Simulation summary

Q: What does r²SCAN give for the (100) surface plane of grossite (calcium dialuminate)?
A: The surface energy σ is 0.9 J m-2.

Q: What does r²SCAN give for the (10-12) surface plane of CaYCuAs2 (calcium yttrium copper arsenide) (P63mc)?
A: The surface energy σ is 1.1 J m-2.

Q: What does r²SCAN+rVV10 give for the (11-1) surface plane of Zn3In2Te6 (zinc indium telluride) (C2)?
A: The surface energy σ is 0.5 J m-2.

Q: What does r²SCAN give for intermetallic TaNi4Al3(01-18) surface (R-3m) (no spin)?
A: The surface energy σ is 1.8 J m-2.

Task: estimate the r²SCAN result for the (110) surface of YAlC (Cmcm).
Answer: surface energy σ 1.4 J m-2

Q: What does r²SCAN give for the (211) surface plane of Sr2GaNbO6 (strontium gallium niobium oxide) (I4/m)?
A: The surface energy σ is 1.4 J m-2.

Q: What does r²SCAN give for beta-NaFeO2-type lithium thiogallate(110) surface (remark: may be polar)?
A: The surface energy σ is 0.6 J m-2.

Task: estimate the r²SCAN result for LaSiTe3(011) surface (P21/c).
Answer: surface energy σ 0.3 J m-2

Q: What does r²SCAN give for the (100) surface plane of Ca3Mo2O7 (calcium molybdenum oxide) (Cmc21)?
A: The surface energy σ is 0.9 J m-2.

Task: estimate the r²SCAN result for the (110) surface plane of ThRu3C (thorium ruthenium carbide) (Pm-3m).
Answer: surface energy σ 2.2 J m-2

Q: What does r²SCAN+D4 give for Sb3AsTe6(11-20) surface (R3m)?
A: The surface energy σ is 0.4 J m-2.

Q: What does r²SCAN+rVV10 give for the (110) surface plane of Ag2CdSnTe4 (silver cadmium tin telluride) (I-4) (remark: may be polar)?
A: The surface energy σ is 0.4 J m-2.

Q: What does r²SCAN give for the (131) surface plane of Ti3Mo3B4 (titanium molybdenum boride) (Amm2)?
A: The surface energy σ is 3.1 J m-2.

Task: estimate the r²SCAN result for the (101) surface plane of CaCu2O2 (calcium copper oxide) (P41212).
Answer: surface energy σ 1.0 J m-2

Q: What does r²SCAN give for the (201) surface plane of Nb2VC3 (niobium vanadium carbide) (C2/m)?
A: The surface energy σ is 1.7 J m-2.

Task: estimate the r²SCAN+rVV10 result for the (321) surface plane of CsAu3Te3 (cesium gold telluride) (Pm-3n).
Answer: surface energy σ 0.3 J m-2

Q: What does r²SCAN give for the (110) surface of FeCo6Al5 (Cmmm)?
A: The surface energy σ is 2.6 J m-2.

Task: estimate the r²SCAN result for intermetallic YMg2Au3(0001) surface (P-3m1) (remark: perhaps lowered by a distortion).
Answer: surface energy σ 1.0 J m-2

Task: estimate the PBEsol result for intermetallic Ta2Ru(001) surface (I4/mmm).
Answer: surface energy σ 2.8 J m-2

Task: estimate the r²SCAN result for the (111) surface plane of ScCo3C (scandium cobalt carbide) (Pm-3m).
Answer: surface energy σ 2.3 J m-2

Task: estimate the r²SCAN result for copper barium tin selenide(10-12) surface (P3121).
Answer: surface energy σ 0.4 J m-2

Q: What does r²SCAN give for wurtz-stannite Cu2MnSiS4(120) surface?
A: The surface energy σ is 0.3 J m-2.

Q: What does r²SCAN+rVV10 give for the (10-10) surface plane of In2MoO6 (indium molybdenum oxide) (P321)?
A: The surface energy σ is 1.3 J m-2.

Q: What does r²SCAN+rVV10 give for rubidium difluoroiodate(210) surface (Pca21)?
A: The surface energy σ is 0.3 J m-2.

Q: What does r²SCAN+rVV10 give for the (100) surface plane of BiNiSe (bismuth nickel selenide) (P213) (no spin)?
A: The surface energy σ is 0.7 J m-2.

Task: estimate the r²SCAN+rVV10 result for Sc4SbTe3(010) surface (Cmmm).
Answer: surface energy σ 0.6 J m-2

Q: What does r²SCAN give for the (100) surface plane of Rb2KInF6 (rubidium potassium indium fluoride) (Fm-3m)?
A: The surface energy σ is 0.3 J m-2.

Q: What does r²SCAN give for α-strontium germanate(11-1) surface?
A: The surface energy σ is 0.8 J m-2.

Q: What does r²SCAN+rVV10 give for the (101) surface of RaAg2GeS4 (I-42m)?
A: The surface energy σ is 0.6 J m-2.

Q: What does r²SCAN give for the (121) surface plane of Sc3Cu4Si4 (scandium copper silicide) (Immm)?
A: The surface energy σ is 1.5 J m-2.

Q: What does r²SCAN give for half-Heusler titanium nickel tin(210) surface (no spin)?
A: The surface energy σ is 2.1 J m-2.

Task: estimate the r²SCAN result for ordered Ta0.75Nb0.25C(201) surface (Cmmm).
Answer: surface energy σ 1.7 J m-2